Within rSCAN, Cs4Se2TeS3 in P1 (remark: doubtful: it includes the strain energy of another functional's geometry) is found to have an alloy formation enthalpy from the Cmc21 parent compounds Cs2SeS2 and Cs2SeTe2 of 14.77 meV/atom.